compound & space group & method & result \\
\hline
K3HBrCl & P2_1/m, #11 & r²SCAN+rVV10 & electron mass (along b) 0.59 m_e; electron mass (at 4° from the normal to the ab plane) 0.93 m_e; electron mass (at 4° from a) 2.1 m_e \\
Y4Co16B3C & P-6m2, #187 & DFT (r2SCAN) & nearest neighbours (Co–C) 1.98 Å; nearest neighbours (Co–B) 2.01 Å; nearest neighbours (Co–Co) 2.40 Å; nearest neighbours (Y–Co) 2.86 Å \\